Computed values

crystal	system	functional	remark	effective charge of a metal atom over its polar displacement [e]
NbOI2-type NbOFCl monolayer, F above / Cl below	optimized from a polar starting geometry	PBEsol	not checked against measurements; another form is lower than the polar one	10.3
single layer of SnS-type SiGeSeTe with Si and Te in the upper sublayer and Ge and Se in the lower sublayer	optimized from a polar starting geometry	LDA	not checked against measurements; another form is lower than the polar one	7.3